GW (G₀W₀@r2SCAN) gives rock salt cadmium monosulfide [Fm-3m, cubic] (-0.5% [110] uniaxial strain) a calculated band gap of 1.21 eV. Experiment gives unstrained CdS (phase not stated) a band gap of 2.4 eV (direct, bulk).